Cu2VO3(AsO4) (space group Cc, #9), temperature: 300 by Boltzmann equation in r²SCAN+U → mean width of the phonons, as a share of their frequency, in r2SCAN+U at 300 K 6.2 %, share of the lattice thermal conductivity that is tunnelling between modes at 300 K by the Boltzmann equation in r2SCAN+U 54.70 %
CuMnVO4 (space group Cmcm, #63) by Boltzmann equation in r²SCAN+U → mean width of the phonons, as a share of their frequency, in r2SCAN+U at 300 K 14.6 %
Mg4VO5 (space group R-3m, #166), temperature: 300 by Boltzmann equation in r²SCAN+U → mean width of the phonons, as a share of their frequency, in r2SCAN+U at 300 K 0.7 %, share of the lattice thermal conductivity that is tunnelling between modes at 300 K by the Boltzmann equation in r2SCAN+U 1.94 %
NiVO4 (space group C2/c), temperature: 300 by Boltzmann equation in r²SCAN+U → mean width of the phonons, as a share of their frequency, in r2SCAN+U at 300 K 1.4 %, share of the lattice thermal conductivity that is tunnelling between modes at 300 K by the Boltzmann equation in r2SCAN+U 3.00 %